Within DFT-LDA, MgAlNS (space group P4/mmm) (remark: without LO-TO splitting) is found to have a highest-frequency Γ mode without LO–TO splitting of 529 cm⁻¹.
Within HSE, LiSn2I5 (space group C2) (remark: without LO-TO splitting) is found to have a highest-frequency Γ mode without LO–TO splitting of 233 cm⁻¹.
Within r²SCAN, AlB2N3 (space group P6_3mc) (under 12 GPa) (remark: without LO-TO splitting) is found to have a highest-frequency Γ mode without LO–TO splitting of 1297 cm⁻¹.
β-MoGe2 (sheared by +1.5% between the [001] and [100] axes) was studied in HSE (remark: without LO-TO splitting), where its highest-frequency Γ mode without LO–TO splitting equals 279 cm⁻¹.
V4NiPd (space group Cmmm) ((001) plane strained biaxially by +3%, remaining dimensions unchanged) was studied in r²SCAN (remark: without LO-TO splitting), where its highest-frequency Γ mode without LO–TO splitting equals 277 cm⁻¹.
Within HISS, Tl2H2I3Br (space group Fmm2) ((001) plane strained biaxially by +1%, remaining dimensions unchanged) (remark: without LO-TO splitting) is found to have a highest-frequency Γ mode without LO–TO splitting of 1837 cm⁻¹.
AsF3 (space group Pna21) (at 4.5 GPa) was studied in rVV10 (remark: without LO-TO splitting), where its highest-frequency Γ mode without LO–TO splitting equals 642 cm⁻¹.
Ir2PtNi (space group I-4m2) was studied in r²SCAN (remark: without LO-TO splitting), where its highest-frequency Γ mode without LO–TO splitting equals 222 cm⁻¹.